Computed values

| Formula | System | Functional | Remark | Domain-wall energy [mJ/m²] |
|---|---|---|---|---|
| the 180° domain wall on (10-10) in wurtzite AgI | the zigzag inversion boundary IDB*, at +3% biaxial strain across the polar axis | r2SCAN | not checked against measurements; the functionals may have ended in unlike forms of the wall | 25.8 |
| 180° ferroelectric domain wall parallel to (100) in the polar orthorhombic (Pca2_1) phase of Hf₀.₅Zr₀.₅O₂ | with the tetragonal pattern kept and the polar layers shifted by half a cell, cations ordered in planes that alternate along a | PBEsol | not checked against measurements; the cell's two walls may interact; the functionals may have ended in unlike forms of the wall | 403.6 |